crystal  case  method  lowest optical phonon at the zone centre (negative if imaginary) [cm⁻¹]
CsCl-type RhIn  +1.6% biaxial strain parallel to (110), zero out-of-plane strain  DFT (LDA)  160.7